crystal	system	theory	remark	result
the reaction CH3CH(CH3)OH* → CH3CH(CH3)O* + H* on Ru(0001) precovered with 1.9 chd per nm²	1.59 nm² cell, chd: 1,3-cyclohexadiene	optB88-vdW//rev-vdW-DF2	the same calculation in rev-vdW-DF2 missed its lab check on clean surfaces' barriers; any barrier to entering the layer is left out	apparent activation barrier, referenced to the gas-phase reactant -0.34 eV
reaction Ir(cod)(Cp)* → Ir(cyclo[CCH2CH2CHCHCH2CH2CH])(Cp)* + H* on Ir(111) precovered with 1.2 (Cp) per nm²	1.61 nm² cell, cod: 1,5-cyclooctadiene	RPBE//rev-vdW-DF2	any barrier to entering the layer is left out	apparent activation barrier, referenced to the gas-phase reactant 1.60 eV
MoO2F2(ads) → MoO2F(ads) + F(ads) on Mo(110) at a NH precoverage of 10.7 nm⁻²	1.12 nm² cell	r2SCAN+rVV10//rev-vdW-DF2	the same calculation in rev-vdW-DF2 missed its lab check on clean surfaces' barriers; the barrier may be too high, as the path starts above the reactants' lowest state; the layer rearranges into a higher form than its reference, and a lower one may exist	apparent activation barrier, referenced to the gas-phase reactant -2.22 eV; ΔE_a,app (covered − clean), with gas-phase reference states 1.89 eV
Si3H8* → SiH3SiHSiH3* + H* on F-precovered, Si-terminated tetragonal MoSi2(112) (14.5 F/nm²)	1.24 nm² cell	RPBE//rev-vdW-DF2	the layer has a lower arrangement that the search missed; the surface itself rearranges; counts from the reactant's rearranged layer; may include a further rebuilding of the surface	apparent activation barrier, referenced to the gas-phase reactant 1.98 eV; ΔE_a,app (covered − clean), with gas-phase reference states 1.28 eV
dissociation of adsorbed Ni(CO)4 into adsorbed Ni(CO)3 and CO on the Ni/Si-terminated NiSi(111) surface bearing 2.6 N(CH3)2 per nm²	1.16 nm² cell	optB88-vdW//rev-vdW-DF2	the same calculation in rev-vdW-DF2 missed its lab check on clean surfaces' barriers; the layer rearranges into a higher form than its reference, and a lower one may exist; any barrier to entering the layer is left out	apparent activation barrier, referenced to the gas-phase reactant -0.07 eV
reaction Rh(acac)(cod)* → Rh(CH3C(O)CHC(CH2)O)(cod)* + H* on Rh(211) precovered with 11.2 H per nm²	1.78 nm² cell, acac: acetylacetonate, cod: 1,5-cyclooctadiene	r2SCAN+rVV10//rev-vdW-DF2	the same calculation in rev-vdW-DF2 missed its lab check on clean surfaces' barriers; any barrier to entering the layer is left out; the slab's lower magnetic state isn't used	apparent activation barrier, referenced to the gas-phase reactant -2.47 eV
reaction SiH3N(CH3)2* → N(CH3)2* + SiH3* on Ni-terminated δ-Ni2Si(100) (axes b < a < c) precovered with 2.9 PF3 per nm²	1.05 nm² cell	rev-vdW-DF2	this method missed its lab check on clean surfaces' barriers	apparent activation barrier, referenced to the gas-phase reactant -1.22 eV; ΔE_a,app (covered − clean), with gas-phase reference states 0.14 eV